## the reaction BHF* → BF* + H* on Mo(111)
harmonic transition-state theory on rev-vdW-DF2 results
remark: this method missed its lab check on barriers
base-10 logarithm of the forward reaction rate constant in s⁻¹ at 200 °C: 12.1
base-10 logarithm of the forward reaction rate constant in s⁻¹ at 300 °C: 12.3
base-10 logarithm of the forward reaction rate constant in s⁻¹ at 400 °C: 12.5
log10 of the backward rate constant in site⁻¹ s⁻¹ at 300 °C and unit coverages: 9.2

## gaseous Se(NH2), name: amidoselenium
ωB97X-D3(BJ) results
zero-point vibrational energy: 0.672 eV

## amorphous InGaZnO4 (a-InGaZnO4), O atom (bonded to 2 In, 1 Ga and 1 Zn; 3.44 Å from the defect) at an O vacancy holding one H (charge +1; as H on metal; the missing O was bonded to 2 Ga and 1 Zn; nearest metals Ga at 1.9 Å, Zn at 2.4 Å, Ga at 2.9 Å, Ga at 3.0 Å and In at 3.5 Å)
DFT-r2SCAN results
remark: such values missed their lab check; a learned potential made the glass
¹⁷O quadrupolar coupling constant C_Q: 3.28 MHz
ηQ: 0.66

## SiCl3OH on Si-terminated Mo5Si3(110)
detailed balance with unit sticking on optB88-vdW//rev-vdW-DF2 results
remark: the same calculation in rev-vdW-DF2 missed its lab check on binding energies
log10(k_des/s⁻¹) at 200 °C: 11.0
log10(k_des/s⁻¹) at 300 °C: 12.0
log10(k_des/s⁻¹) at 400 °C: 12.6

## substitutional Si at the Ni site of the Σ5 (310)[001] symmetric tilt grain boundary in CsCl-type NiAl, replacing Ni at the most open boundary site, coverage of one solute atom per 0.78 nm²
DFT-r2SCAN results
remark: not checked against measurements; the solute relaxes over 1 Å off that site
energy change on moving the solute from a substitutional site in bulk NiAl to the segregation site: -1.19 eV

## clean Cu(111), NH3 adsorbed on a full inhibitor layer of acetic acid (bound by AcOH → C2H3O2* + ½ H2; 6.7 per nm²), 1.48 nm² surface unit cell, gas-phase pressure of 10 Pa
transition-state theory on rev-vdW-DF2//r²SCAN+rVV10 results
remark: r2SCAN+rVV10 missed its lab check on layers' densities and losses; includes a rearrangement of the surface
log10 θ_mol,eq (fractional, non-reactive) at 250 °C: -10.6

## amorphous HfO2 film on amorphous InGaZn4O7, mean line of the regular O atoms inside the amorphous HfO2 in a stack
HSE06 ΔSCF results
remark: one small model of the interface; includes this model's interface dipole
O 1s binding energy relative to the valence band maximum of amorphous InGaZn4O7, calibrated to one measured peak: 527.33 eV

## the reaction NHN* → NH* + N* on Ir(211)
optB88-vdW//rev-vdW-DF2 results
remark: not checked against measurements
ΔE_rxn (species adsorbed separately): -1.10 eV